Simulation summary

transition-state theory on ωB97M-V//r²SCAN+rVV10 run on methylated amorphous SiO2 (a model of SiOCH), with 2.8 Si-CH3 and 1.4 OH per nm², reaction [C5H9O2]* + Ru(tmm)(CO)3 → [C5H9O2]Ru(tmm)(CO)2* + CO (Ru(tmm)(CO)3 = tricarbonyl(trimethylenemethane)ruthenium) at a full inhibitor layer of pivalic acid (bound by tBuCOOH + OH* → C5H9O2* + H2O; 0.7 per nm²), 1.45 nm² cell, gas at 10 Pa (remark: not checked against measurements; an unconfirmed saddle; one patch of a glass that a learned potential made; the slab may have a lower form; with estimated vibrations) finished: log10 of the net rate per site in s⁻¹, ignoring competing reactions (150 °C) = -16.9, log10 of the net rate per site in s⁻¹, ignoring competing reactions (250 °C) = -13.8, log10 of the net rate per site in s⁻¹, ignoring competing reactions (350 °C) = -11.6
transition-state theory on r²SCAN+rVV10 run on TiN(100) (clean surface), reaction HfCl4 → HfCl3* + Cl* at a full inhibitor layer of ethanol (bound by EtOH → C2H5O* + ½ H2; 6.7 per nm²), less one molecule per cell,, 1.78 nm² supercell, gas pressure 10 Pa (remark: not checked against measurements; from a constrained structure, not a true saddle; the rate leaves out the wait in a deeper state, so may be far too fast; the top may be a constrained point on the way into the layer; with estimated vibrations) finished: log10 of the net rate per site in s⁻¹, ignoring competing reactions (150 °C) = 2.5, log10 of the net rate per site in s⁻¹, ignoring competing reactions (250 °C) = 1.9, log10 of the net rate per site in s⁻¹, ignoring competing reactions (350 °C) = 1.5